First-principles data

When NpO(SO4) (C2/c) is calculated with r²SCAN+U, the average partial charge on neptunium by Bader partitioning is 2.66 e, the average partial charge on sulfur by Bader partitioning is 4.13 e and the average partial charge on oxygen by Bader partitioning is -1.36 e. We ran r²SCAN+U on orthorhombic CuMg14FeO16 (Pmmm) and found that its average partial charge on copper by Bader partitioning is 0.98 e, its average partial charge on magnesium by Bader partitioning is 1.74 e, its average partial charge on iron by Bader partitioning is 1.56 e and its average partial charge on oxygen by Bader partitioning is -1.69 e. When Zr3NbFe4 (P4/mmm) is calculated with r2SCAN, the average partial charge on zirconium by Bader partitioning is 1.23 e, the average partial charge on niobium by Bader partitioning is 0.75 e and the average partial charge on iron by Bader partitioning is -1.11 e. We ran r²SCAN+U on ZnNpO4 (Cmmm) and found that its average partial charge on zinc by Bader partitioning is 1.44 e, its average partial charge on neptunium by Bader partitioning is 2.86 e and its average partial charge on oxygen by Bader partitioning is -1.08 e. We ran r2SCAN on cubic Pu3CSb (Pm-3m) and found that its average partial charge on plutonium by Bader partitioning is 1.15 e, its average partial charge on carbon by Bader partitioning is -1.83 e and its average partial charge on antimony by Bader partitioning is -1.62 e. When La6Zn5Sn (Cmmm) is calculated with r2SCAN, the average partial charge on lanthanum by Bader partitioning is 1.16 e, the average partial charge on zinc by Bader partitioning is -1.07 e and the average partial charge on tin by Bader partitioning is -1.59 e. When tetragonal La2AuSb4 (P-4m2) is calculated with r²SCAN+rVV10, the average partial charge on lanthanum by Bader partitioning is 1.54 e, the average partial charge on gold by Bader partitioning is -0.94 e and the average partial charge on antimony by Bader partitioning is -0.54 e. When monoclinic NaAcI4 (C2/m) is calculated with r²SCAN+rVV10, the average partial charge on sodium by Bader partitioning is 0.87 e, the average partial charge on actinium by Bader partitioning is 2.04 e and the average partial charge on iodine by Bader partitioning is -0.73 e. When tetragonal MnGaRuO6 (P4_2nm) is calculated with r²SCAN+U, the average partial charge on manganese by Bader partitioning is 2.06 e, the average partial charge on gallium by Bader partitioning is 2.06 e, the average partial charge on ruthenium by Bader partitioning is 2.20 e and the average partial charge on oxygen by Bader partitioning is -1.05 e. When Y6Ir5 (Immm) is calculated with r2SCAN, the average partial charge on yttrium by Bader partitioning is 1.64 e and the average partial charge on iridium by Bader partitioning is -1.96 e. We ran r2SCAN on cubic PdAuZnIn (F-43m) and found that its average partial charge on palladium by Bader partitioning is -0.51 e, its average partial charge on gold by Bader partitioning is -0.78 e, its average partial charge on zinc by Bader partitioning is 0.52 e and its average partial charge on indium by Bader partitioning is 0.77 e. We ran r2SCAN on MgRuGe (I4mm) and found that its average partial charge on magnesium by Bader partitioning is 1.60 e, its average partial charge on ruthenium by Bader partitioning is -1.21 e and its average partial charge on germanium by Bader partitioning is -0.39 e.